formula	space group	system	functional	shear modulus [GPa]	Young's modulus [GPa]
Li2SnS3	C2/m	-	DFT-PBE	28	68
Hg4Au3Ag5P8	Pmm2, No. 25	-	r²SCAN+rVV10	20	54
Mn3Ca2O8	C2/m, No. 12	-	DFT-r2SCAN	64	167
TiPN3	C2/c	-	DFT-r2SCAN	142	354
YPd3B	Pm-3m	-	DFT-r2SCAN	18	52
TiCrNaO4	P2/c, No. 13	-	DFT-r2SCAN	41	106
Ti2ON	I4_1/amd, No. 141	-	DFT-r2SCAN	93.5	248
In2IrLa	Cmcm, No. 63	-	DFT-PBE	26	71
beta-NaBH4	P4_2/nmc, No. 137	-	DFT-PBE	9.6	25
NiB	P63/mmc	-	DFT-PBE	71	195
KCrVO6	P-1	-	r²SCAN+rVV10	18	46
Hf2Cr3Re	P63/mmc	-	DFT-r2SCAN	74	192
ThCN	C2/c	-	DFT-r2SCAN	26	73
ReCrW2B4	Pmm2, No. 25	no spin	DFT-r2SCAN	191	486
Co3YB2	P6/mmm, No. 191	no spin	DFT-r2SCAN	134	335
YCu	Pm-3m	-	DFT-r2SCAN	37	96
NaGeBr3	Cmcm, No. 63	-	r²SCAN+rVV10	10	28
SnTiSb	Fddd, No. 70	-	DFT-r2SCAN	53	134
Mn2LaBaO6	Fm-3m, No. 225	-	r²SCAN+U	106	265
CsK2Au3Bi2	P63/mmc	-	r²SCAN+rVV10	9	23
PdF3	R-3	-	DFT-r2SCAN	25	63
Ta3B8	C2/m, No. 12	-	DFT-r2SCAN	245	568
In4Tl2O7	P-3, No. 147	-	r²SCAN+rVV10	36	95
Zn2CuK3As3	P-62m, No. 189	-	r²SCAN+rVV10	23	57
BeB2O4	Cc, No. 9	-	DFT-r2SCAN	175	424
TlLi2BO4	I-42m, No. 121	-	DFT-r2SCAN	59	150
ReTeSe	F-43m	-	DFT-r2SCAN	49	123
Re2B2P	P6_3/mmc, No. 194	-	DFT-PBE	178	445
ThHgTe	P4/nmm, No. 129	-	r²SCAN+rVV10	20	56
Heusler MnNi2Si	-	-	DFT-r2SCAN	40	112
Re3PS3	R-3, No. 148	-	DFT-r2SCAN	43.7	105
ScGa	Pm-3m	-	DFT-r2SCAN	36	94